1. Cs3HSe2O8 phase III, rubidium substitutional on cesium (9-fold site), site fraction 1/6: PBEsol substitution energy 0.1 eV
2. TaLaSrBaO6 (space group Cm): r²SCAN energy of formation -3.4 eV per atom
3. FeAsSe (space group P21/c): PBEsol energy of formation -0.4 eV per atom
4. Ta2VIr3Rh3Co3 (space group P-1): PBEsol bulk modulus 304 GPa
5. AgCa2O6At (space group R3), chlorine substitutional on astatine, site fraction 1/4: PET-MAD-S 1.6 (machine-learned potential) substitution energy 4.6 eV
6. PdCo2 (space group P-62m): CHGNet 0.3.0 (machine-learned potential) volume 13 Å³ per atom
7. Cu7Ag2 (space group Immm): EAM (force field) shear modulus (Hill average) 36.99 GPa, Young's modulus (Hill average) 101.5 GPa, Poisson's ratio (Hill average) 0.372, longitudinal speed of sound in a polycrystal 4.411 km/s, transverse speed of sound in a polycrystal 1.991 km/s, elastic Debye temperature 283.8 K
8. SrAlSiN3 (space group P21), C substituting for N (next to 1 Al and 2 Si), 1 in 24: r²SCAN lattice constant a 5.712 Å, lattice constant b 5.188 Å, lattice constant c 5.723 Å, mean distance from the doped site to its 3 nearest neighbours 1.902 Å, change in volume per atom 0.868 %
9. Zn5ScMg4 (space group P4/mmm), neutral scandium-site vacancy, 40-atom host supercell: r²SCAN mean outward shift of the defect site's first shell of neighbours -0.379 Å, largest shift of a host atom 0.383 Å
10. Ga5CuO8 (space group F-43m), neutral oxygen-site vacancy (next to 1 Cu and 3 Ga), 28-atom host supercell: r²SCAN density of states within about 0.4 eV of the Fermi level 0.201 states/eV per atom, net spin moment of the cell 0.000 μB, largest spin moment on one atom 0.000 μB
11. Co3Fe2Mn2 (space group Imm2): MEAM (force field) volume 12 Å³ per atom
12. Ga4Se3S (space group Pmc21), nanosheet, 1L: HSE06+D3 mean distance to the nearest neighbour 2.413 Å, height between the outermost atoms 4.807 Å, lattice constant a 3.719 Å, lattice constant b 6.440 Å
13. PtCo2Si2 (space group P4/mbm), (100) surface plane, d_slab = 6.6 Å: HSE06 density of states within about 0.2 eV of the Fermi level 0.289 states/eV per atom, spin polarisation near the Fermi level -27.45 %, largest spin moment on one atom 1.732 μB
14. InPtMg (space group F-43m), (110) surface plane, d_slab = 11.1 Å: r²SCAN calculated band gap 0.0 eV
15. In4Mg7Ca3 (space group P-1), yttrium substitutional on calcium (18-fold site), site fraction 1/6: MACE-MPA-0 (machine-learned potential) substitution energy 0.0 eV
16. InGa3P3Sb (space group P3m1), (11-20) surface, 6.0 Å film: r²SCAN ionization potential 5.4 eV